(31-40) 180° domain wall in wurtzite ZnS, IDB*, kink density 1 per 3.5 cells, wall displacement via kink migration, ε_xx = ε_yy = -2% with z along the polar axis by HSE06 on r²SCAN+rVV10 geometries (remark: not checked against measurements) → domain wall energy 179.6 mJ/m², ΔE‡ for a one-step displacement of the whole domain wall, per wall area 70.3 mJ/m²